[DFT (r2SCAN)] m-HfO2, H-vacancy pair (H_i–V_O), O site with Hf coordination number 3 and average bond distance 2.08 Å, supercell moment 0 μB for charge +3, 1 μB for charge +2 (remark: one charge is never the lowest (negative U); the pair isn't bound at some charges; the host also self-traps holes; such energies were too low in their lab check): vertical PL energy, valence band hole captured by the defect at q = +2 = 1.54 eV, vertical absorption energy for exciting a valence band electron to the defect at charge +3 = 3.92 eV